DFT results

With DFT (r2SCAN), we obtain for a neutral La-on-Mg antisite (next to 4 Ca and 4 La) in Ca3Mg4La in P4/mmm (32-atom cell) an average outward displacement of the defect's nearest neighbors of 0.086 Å and a largest displacement of a host atom of 0.218 Å.
Calculations on a neutral tellurium-site vacancy in ordered SnS1.5Te0.5 in P3m1, #156 (24-atom host supercell) with r2SCAN+D3(BJ) yield an average outward displacement of the defect's nearest neighbors of -0.037 Å and a largest displacement of a host atom of 0.160 Å.
Calculations on a neutral fluorine-site vacancy in CsHgAlF6 in P312, #149 (27-atom host supercell) with hybrid DFT (HSE06) yield an average outward displacement of the defect's nearest neighbors of 0.412 Å and a largest displacement of a host atom of 0.995 Å.
Calculations on a neutral yttrium-site vacancy in YSc3Ni4 in R-3m, #166 (32-atom host supercell) with DFT (r2SCAN) yield an average outward displacement of the defect's nearest neighbors of -0.053 Å and a largest displacement of a host atom of 0.193 Å.
Calculations on a neutral indium-site vacancy (site 1 of 4) in ScIn4GaN6 in Cm, #8 (36-atom host supercell) with hybrid DFT (HSE06) yield an average outward displacement of the defect's nearest neighbors of 0.222 Å and a largest displacement of a host atom of 0.338 Å.
With DFT (r2SCAN), we obtain for a neutral Au vacancy in Nb5Au2 in I4/mmm (35-atom cell) an average outward displacement of the defect's nearest neighbors of -0.060 Å and a largest displacement of a host atom of 0.123 Å.
Calculations on a neutral tellurium-site vacancy in ordered PtSe1.5Te0.5 in P2/m, #10 (24-atom host supercell) with r2SCAN+rVV10 yield an average outward displacement of the defect's nearest neighbors of 0.029 Å and a largest displacement of a host atom of 0.076 Å.
Calculations on a neutral gallium-on-calcium antisite in Ca2Rh3NiGa4 in P-4m2, #115 (30-atom host supercell) with DFT (r2SCAN) yield an average outward displacement of the defect's nearest neighbors of -0.069 Å and a largest displacement of a host atom of 1.250 Å.
With DFT (r2SCAN), we obtain for a neutral arsenic-on-copper antisite in ordered K2CuAs0.5Sb0.5 in Amm2, #38 (32-atom host supercell) an average outward displacement of the defect's nearest neighbors of -0.034 Å and a largest displacement of a host atom of 0.301 Å.
With DFT (r2SCAN), we obtain for a neutral iridium-on-nickel antisite (next to 8 Al) in IrPt2Ni3Al6 in P4mm, #99 (48-atom host supercell) an average outward displacement of the defect's nearest neighbors of 0.063 Å and a largest displacement of a host atom of 0.305 Å.
Calculations on a neutral manganese-on-cobalt antisite (site 2 of 3) in MnCo5Ga6 in Immm, #71 (24-atom host supercell) with DFT (PBEsol) (remark: doubtful) yield an average outward displacement of the defect's nearest neighbors of -0.003 Å and a largest displacement of a host atom of 0.056 Å.
Calculations on a neutral O vacancy in Hg2NiTeO6 in R-3 (40-atom cell) with DFT (r2SCAN) (remark: not the ground state) yield an average outward displacement of the defect's nearest neighbors of 0.008 Å and a largest displacement of a host atom of 0.242 Å.